Simulation summary

- gamma-TiAl [P4/mmm], +2% uniaxial strain along [110]: DFT-PBEsol mean transverse strain -0.637 %
- ordered Sn0.5Ge0.25Si0.25 [P-4m2], ε_[001] = +1%, uniaxial: DFT-r2SCAN mean transverse strain -0.288 %
- ruthenia [P42/mnm], ε_[110] = -0.5%, uniaxial: DFT-PBEsol mean transverse strain 0.087 %
- GaBPSb [P3m1], ε_[0001] = -4.5%, uniaxial: DFT-PBEsol (remark: doubtful) mean transverse strain 0.651 %
- T2-MgAl2C2 [P-3m1], -3% uniaxial strain along [11-20]: DFT-PBEsol mean transverse strain 0.841 %
- AlB2P2As [I-4m2], ε_[001] = +1%, uniaxial: DFT-PBEsol mean transverse strain -0.252 %
- ordered In0.5Al0.5P [P-4m2], ε_[110] = -0.8%, uniaxial: DFT-PBEsol mean transverse strain 0.285 %
- α-zirconium, ε_[11-20] = -1.2%, uniaxial: DFT-PBEsol mean transverse strain 0.382 %
- lutecium [P63/mmc], ε_[0001] = -2%, uniaxial: DFT-PBEsol mean transverse strain 0.352 %
- TiSiC2 [P3m1], ε_[0001] = +2%, uniaxial: DFT-PBEsol mean transverse strain -0.559 %
- Sc2AlN3 [I4/mmm], +1.5% uniaxial strain along [001]: DFT-PBEsol mean transverse strain -0.365 %
- D022 vanadium trialuminide, ε_[110] = -1.6%, uniaxial: DFT-PBEsol mean transverse strain 0.181 %